Relaxed structures from a DFT study of an O vacancy near the interface of amorphous HfO2 on amorphous In2O3

They can include metastable forms and reference structures, such as a clean host or a free molecule. Learned potentials proposed many of the starting structures, and made any amorphous part.

A periodic cell (Hf80In104O315, charge +2), relaxed in HSE06:
499
Lattice="11 11 0 -11 11 0 0 0 26.2338" pbc="T T T"
O -0.152 9.491 0.001
O -3.242 14.715 0.026
O -0.143 20.485 0.007
Hf -3.271 8.109 0.232
Hf 7.697 8.106 0.215
Hf -5.411 5.466 0.303
O -1.479 7.152 0.313
O 5.776 9.431 0.319
O -5.219 9.485 0.289
Hf -5.302 16.388 0.312
O -1.491 18.137 0.252
O -0.016 4.535 0.391
O -0.021 15.542 0.379
In 1.841 5.616 0.463
O 3.966 6.354 0.456
In 1.8 16.65 0.477
O 3.884 17.418 0.498
O -9.989 11.826 0.606
O 1.012 11.838 0.603
In -1.184 11.233 0.7
In 9.807 11.221 0.675
O -3.301 11.905 0.822
O 7.693 11.863 0.782
O 2.676 3.644 1
O 2.679 14.655 0.996
O -8.257 9.668 1.126
O 2.718 9.683 1.114
In 4.162 8.227 1.262
In -6.743 8.274 1.326
In 0.714 2.891 1.44
In 5.68 11.329 1.428
In -5.33 11.353 1.427
In 0.715 13.902 1.429
O 6.597 7.029 1.567
O -4.527 7.133 1.573
O 8.65 9.349 1.649
O -7.27 12.277 1.635
O 3.743 12.274 1.624
O -2.358 9.377 1.651
In -0.213 8.271 1.846
In -0.263 19.29 1.856
O -1.139 1.969 1.964
O 1.58 7.148 1.989
O -1.137 12.993 1.972
In 7.89 13.861 2.045
O 1.494 18.15 2.016
In -3.121 13.87 2.065
O -5.432 15.577 2.13
O 5.566 15.611 2.097
In -8.93 11.148 2.463
In 2.08 11.155 2.462
O -4.93 13.005 2.687
O 6.076 13.019 2.653
In -6.82 14.07 2.702
In 4.191 14.078 2.681
O 0.925 4.68 2.91
O 0.913 15.68 2.897
O 0.25 10.066 3.025
O 0.228 21.087 3.049
O -2.823 4.7 3.165
O -2.823 15.692 3.187
O 1.284 1.93 3.333
O -6.715 7.501 3.344
O 4.311 7.504 3.304
In -3.506 9.32 3.318
In 7.522 9.312 3.334
O -5.399 10.208 3.274
O 5.641 10.235 3.296
O 1.292 12.931 3.319
In -4.693 6.066 3.424
In -4.679 17.061 3.432
In -0.882 5.344 3.598
In -0.886 16.357 3.596
In 2.378 6.411 3.715
O -0.931 7.424 3.683
In 2.363 17.431 3.717
O -0.979 18.44 3.692
In -0.772 1.522 4.026
In -0.764 12.547 4.022
O 3.464 4.536 4.141
O -2.794 13.047 4.135
O 8.204 13.051 4.113
O 3.467 15.539 4.115
O -3.819 7.653 4.384
O 7.147 7.668 4.417
O -8.342 10.583 4.533
O 2.676 10.571 4.521
In 1.574 3.59 4.64
In -4.697 11.995 4.625
In 6.313 11.996 4.611
In 1.585 14.595 4.618
O -6.693 13.066 4.676
O 4.32 13.061 4.656
In -6.774 9.083 4.801
In 4.253 9.072 4.783
O -0.609 3.484 4.931
O -0.594 14.497 4.922
In 0.791 9.569 4.991
O -3.112 10.496 4.956
O 7.924 10.507 4.962
In 0.771 20.584 5.015
O 2.27 8.028 5.162
O 2.246 19.046 5.182
In -2.927 3.799 5.277
In -2.915 14.791 5.299
O -4.715 5.135 5.369
O -4.708 16.137 5.389
O 1.278 5.598 5.511
In -2.084 7.571 5.54
O 1.289 16.605 5.498
In -2.097 18.576 5.562
O -0.289 0.479 5.731
O -1.817 5.556 5.704
O -0.289 11.466 5.698
O -1.818 16.561 5.689
In -6.256 14.765 5.836
In 4.735 14.765 5.819
O 5.095 10.746 6.147
O -5.911 10.751 6.144
In -7.799 11.904 6.146
In 3.21 11.9 6.136
O -4.356 13.516 6.232
O 6.654 13.514 6.216
O 1.824 2.563 6.43
O -0.651 8.88 6.404
O 1.825 13.551 6.392
O -0.669 19.891 6.433
O -6.386 7.99 6.609
O 4.611 7.988 6.613
In -1.996 10.55 6.667
In 9 10.567 6.702
In -0.227 4.825 6.841
In -0.216 15.84 6.818
In 2.613 6.738 6.864
In 2.601 17.749 6.876
O -3.399 7.918 7.135
O 7.58 7.925 7.145
O 4.13 5.263 7.212
In -5.04 6.4 7.186
In 5.965 6.409 7.188
O 4.115 16.27 7.181
O -6.804 13.39 7.498
O 4.203 13.396 7.478
In 0.368 1.605 7.607
O 1.905 10.937 7.637
In 0.351 12.617 7.56
O -9.099 10.947 7.657
O -1.152 14.155 7.686
O -1.101 3.139 7.751
In -5.279 9.426 7.837
In 5.699 9.446 7.848
In -4.966 12.476 7.926
In 6.046 12.493 7.918
O 1.522 5.015 8.082
O -3.576 10.841 8.064
O 7.42 10.844 8.092
O 1.513 16.01 8.084
O 1.558 7.716 8.343
O -0.86 11.104 8.391
O 10.132 11.12 8.444
O 1.533 18.708 8.355
In 0.466 9.428 8.542
O -1.182 17.021 8.466
In 2.954 3.657 8.572
O -3.796 5.25 8.568
O -1.153 5.94 8.558
In 2.973 14.675 8.573
O -3.83 16.233 8.618
In 0.46 20.429 8.577
In -2.796 7.231 9.04
O -6.254 10.98 8.998
O 4.734 11.02 9.006
In -2.796 18.294 9.047
O -5.039 7.768 9.087
O 5.958 7.791 9.105
O 1.573 2.168 9.448
O 1.552 13.176 9.362
In -1.959 15.067 9.372
In -1.808 3.978 9.505
In 0.687 6.212 9.519
In 0.637 17.19 9.52
O -1.342 8.807 9.606
In -8.235 11.377 9.632
In 2.739 11.398 9.623
O -4.532 13.354 9.729
O 6.554 13.356 9.712
O -1.348 19.849 9.653
In -2.34 10.843 9.995
In 8.66 10.886 10.066
O 4.142 15.349 10.074
O 4.012 4.374 10.152
In -4.95 15.389 10.186
In 6.164 15.404 10.152
O -9.489 9.928 10.398
O 1.484 9.941 10.387
O -0.259 15.543 10.504
O -0.06 4.513 10.592
O -1.545 12.819 10.607
O -1.488 1.891 10.696
O -4.27 10.027 10.84
O 6.691 10.083 10.87
In -5.391 11.808 10.925
In 5.569 11.898 10.917
In 0.435 13.668 11.137
O -3.015 18.375 11.147
O -3.017 7.334 11.152
In -5.264 7.998 11.158
In 5.728 8.001 11.174
O -3.041 15.264 11.202
In 0.517 2.619 11.291
O -2.948 4.308 11.269
O -7.337 7.382 11.297
O 3.646 7.408 11.293
O 0.645 7.096 11.361
O -7.347 12.16 11.372
O 3.602 12.184 11.381
O 0.652 18.071 11.364
O -5.139 5.859 11.682
O 5.849 5.867 11.736
In -1.204 8.247 11.684
In -1.172 19.27 11.714
In 2.081 8.612 11.858
O 2.024 15.199 11.877
In 3.802 16.359 11.945
In 2.087 19.572 11.861
In 3.77 5.422 12.017
O -1.923 10.223 12.048
O 9.042 10.237 12.133
In -2.579 13.543 12.34
O 2.063 4.292 12.408
In -2.562 2.597 12.454
O -4.157 12.187 12.51
O 6.849 12.262 12.471
In -3.165 16.861 12.606
In 0.241 5.403 12.654
In -3.285 5.895 12.719
In 0.35 16.31 12.67
O 0.963 12.421 12.806
O 1.177 1.582 13.003
O -0.687 14.55 12.951
O -0.577 3.568 13.072
In 7.112 10.31 13.133
In -7.825 13.333 13.084
In 2.996 13.392 13.064
O -6.278 14.659 13.08
O 4.615 14.664 13.116
O -5.115 8.666 13.183
O 5.816 8.699 13.18
O 0.233 8.957 13.183
In -3.771 10.252 13.2
O -1.335 17.704 13.234
O 0.253 19.972 13.201
O -1.387 6.735 13.271
In -0.516 10.889 13.402
O -7.864 9.06 13.567
O 3.101 9.065 13.583
In 10.219 10.681 13.814
O -1.738 12.476 14.019
O -3.561 14.561 14.04
O 9.36 12.533 14.086
O 7.31 14.513 14.126
O 4.082 6.023 14.219
O 4.088 17.039 14.171
O 1.679 14.733 14.407
O -7.264 11.943 14.547
O -4.019 17.089 14.475
O 0.949 17.29 14.467
O -4.16 6.028 14.572
O 0.842 6.223 14.585
O 3.656 12.032 14.589
Hf -5.272 15.43 14.584
Hf 0.259 2.555 14.741
Hf -6.464 8.062 14.712
Hf 4.528 8.124 14.749
Hf 0.142 13.548 14.667
O -2.121 9.241 14.785
O 8.969 9.204 14.841
In -8.757 10.439 14.785
In 2.254 10.458 14.838
Hf 5.493 15.32 14.781
Hf -0.539 7.851 14.947
Hf -0.435 18.701 14.931
O -4.085 11.325 15.149
O 6.947 11.286 15.108
O 2.247 3.497 15.232
O 0.484 11.454 15.196
O -10.479 11.488 15.274
Hf 2.425 5.542 15.48
Hf -3.064 13.182 15.525
Hf 2.507 16.417 15.492
O -1.292 3.636 15.631
Hf 7.981 13.231 15.595
O 1.103 8.736 15.668
O -1.305 14.56 15.679
O 1.087 19.77 15.672
O 6.197 8.408 15.822
O -4.866 8.387 15.87
O -5.207 13.741 16.005
O 3.694 14.846 15.961
O 3.862 9.745 16.052
O -7.168 9.758 16.08
O -1.695 6.534 16.213
Hf -6.094 11.59 16.163
Hf 4.94 11.655 16.161
O 5.95 13.589 16.206
O -1.655 17.456 16.205
O 3.318 7.204 16.302
O 3.301 18.192 16.264
Hf -3.802 6.86 16.438
Hf -3.75 17.869 16.378
Hf -2.835 10.125 16.543
O -5.324 16.418 16.482
Hf 8.117 10.08 16.56
O -1.893 11.923 16.615
O 9.073 11.864 16.632
O -5.25 5.385 16.679
O 0.884 13.366 16.668
O 0.572 2.395 16.807
O -0.85 9.703 17.176
O -0.874 20.688 17.23
Hf -1.592 4.724 17.252
O 1.841 5.061 17.348
Hf 2.223 8.536 17.347
Hf -1.639 15.66 17.27
O 1.744 16.028 17.326
Hf 2.24 19.524 17.325
O -3.097 14.234 17.378
O -2.971 3.262 17.451
O -4.726 10.728 17.467
O 6.235 10.677 17.453
Hf 0.045 11.679 17.478
O -7.4 12.252 17.538
Hf -0.051 0.606 17.559
Hf 2.326 2.994 17.645
O 3.687 12.173 17.614
Hf 2.57 14.071 17.625
O 7.949 8.343 17.71
O -3.064 8.399 17.726
O -9.376 10.431 17.8
O 1.64 10.431 17.805
Hf -4.88 15.056 17.833
Hf 6.238 15.014 17.988
O 0.659 7.466 18.124
O -3.406 16.632 18.123
O 0.654 18.455 18.091
O -3.326 5.641 18.228
O -6.785 14.646 18.289
O 4.405 14.439 18.551
O -0.394 4.48 18.772
O -0.419 15.417 18.767
Hf -1.047 8.631 18.886
O -2.582 10.387 18.93
O 8.371 10.379 18.928
Hf -1.008 19.575 18.895
O 1.411 1.597 19.014
O 1.478 12.603 19.009
O -1.018 1.562 19.13
Hf -4.448 9.675 19.126
Hf 6.504 9.686 19.142
O -0.957 12.541 19.093
O -7.882 8.983 19.176
O 3.147 8.957 19.182
O 5.821 7.83 19.35
Hf -8.123 11.121 19.326
Hf 1.192 16.785 19.314
Hf 1.181 5.81 19.352
O -5.161 7.829 19.351
Hf 2.909 11.126 19.369
O 2.012 3.839 19.586
O 2.101 14.852 19.598
O 3.13 17.201 19.581
O 3.17 6.1 19.669
O -6.101 10.712 19.789
O -1.987 7.213 19.944
O 4.925 10.72 19.91
O -4.96 15.493 19.886
O -1.995 18.145 19.903
Hf 0.217 13.898 20.14
O 6.134 15.466 20.063
Hf -3.884 17.367 20.142
Hf 0.152 2.922 20.172
Hf -3.865 6.389 20.218
O -0.44 20.934 20.241
O -0.476 9.92 20.285
Hf -6.988 14.848 20.347
Hf -6.998 7.634 20.471
Hf 4.003 7.616 20.496
Hf -2.117 11.618 20.494
Hf 8.843 11.606 20.492
O -7.277 12.803 20.513
Hf 4.072 14.672 20.506
O 0.469 7.418 20.608
O -3.82 12.839 20.616
O 7.156 12.809 20.645
O 0.433 18.437 20.569
O 3.663 12.698 20.783
O -3.941 10.306 21.115
O 7.089 10.25 21.118
O 0.245 4.894 21.179
O -8.989 10.739 21.237
O 1.95 10.716 21.226
O 0.261 15.904 21.151
O -2.595 5.126 21.31
Hf -5.534 11.916 21.299
O -2.65 16.118 21.279
O -1.476 2.491 21.415
O 5.469 6.571 21.442
O -1.435 13.478 21.39
O -5.547 6.633 21.48
Hf 5.566 11.784 21.544
Hf 0.845 9.073 21.737
Hf 0.856 20.077 21.713
Hf -1.129 6.531 21.846
Hf -1.137 17.519 21.818
Hf -3.594 14.488 21.891
Hf 7.416 14.498 21.881
O 1.058 2.428 21.993
O 3.114 4.658 21.953
O -3.229 7.57 22.033
O 2.777 8.053 22.017
O 1.071 13.457 22.006
O -5.699 13.965 22.024
O 3.156 15.688 21.979
O -3.242 18.59 21.995
O 2.766 19.053 22.005
O 5.334 13.868 22.154
O -1.725 11.113 22.424
O 9.287 11.094 22.404
O -0.997 8.504 22.644
O -1.001 19.503 22.607
O 4.243 10.933 22.766
O -6.625 11.156 22.762
Hf 2.447 12.058 22.825
Hf 8 9.532 22.904
Hf -3.017 9.561 22.924
Hf -8.573 12.064 22.863
Hf 1.288 4.431 23.003
Hf 1.281 15.443 22.993
O 0.683 6.468 23.149
O 0.67 17.477 23.134
O -4.58 4.788 23.209
O -4.56 15.768 23.241
Hf -0.813 1.757 23.329
Hf 6.415 6.8 23.335
Hf -0.796 12.773 23.333
Hf -4.596 6.82 23.366
O -2.864 13.711 23.543
O -4.938 8.83 23.591
O 6.117 8.823 23.65
O 6.765 11.301 23.596
O 8.169 13.769 23.572
Hf -6.598 15.374 23.562
Hf 4.401 15.372 23.612
O 4.488 6.428 23.835
O 1.15 9.023 23.822
O 0.796 11.581 23.835
O -8.039 13.809 23.819
O 2.976 13.799 23.832
O 1.139 20.039 23.799
O -1.709 6.226 23.927
O -4.061 11.158 23.897
O -10.209 11.585 23.861
O -1.74 17.252 23.886
O 4.498 17.415 23.941
O -0.256 3.615 24.005
Hf 2.591 7.299 23.985
O -0.298 14.668 23.974
Hf 2.593 18.308 23.98
O 2.469 5.209 24.491
O 2.45 16.212 24.498
Hf -5.963 10.326 24.561
Hf 5.002 10.293 24.565
Hf -0.542 7.846 24.678
Hf -0.549 18.867 24.656
O -2.445 8.915 24.789
O 8.572 8.981 24.789
O -7.504 8.913 24.906
O -7.881 11.418 24.876
O 3.117 11.425 24.884
O 3.49 8.89 24.954
O 9.336 12.109 25.071
O -1.601 12.212 25.133
Hf 7.401 12.731 25.14
Hf -3.582 12.72 25.17
In -1.599 4.678 25.319
In -1.618 15.748 25.34
O -4.136 17.574 25.343
O -4.126 6.56 25.379
Hf 1.737 10.108 25.548
O -6.057 14.869 25.462
O 4.96 14.859 25.503
O 1.248 7.32 25.592
Hf -9.242 10.077 25.56
O 5.451 12.1 25.636
O 1.252 18.357 25.574
O -5.565 12.163 25.653
In -7.47 13.242 25.883
In 3.525 13.232 25.89
O -3.178 3.601 26.228
